Simulation summary

When CdCoF4 in Cmmm (+1.5% shear strain between [001] and [100]) is calculated with DFT-PBEsol, the average nearest-neighbour interatomic distance is 2.054 Å, the shortest Co nearest-neighbour distance is 1.985 Å and the maximum first-shell Co–neighbour separation r_max is 2.077 Å.
When rock-salt ScN in #225 is calculated with DFT-PBEsol, the formation energy per atom is -2.1 eV per atom. In experiments on it, the formation enthalpy is -75 kcal/mol (298 K).
We ran rev-vdW-DF2 on PbSi2C2Sn in #156 (-0.75% biaxial strain in the (0001) plane) and found that its average volume per atom is 17 A^3/atom.
When zinc-blende SiGe in F-43m is calculated with DFT-PBE, the formation energy per atom is 0.0 eV per atom.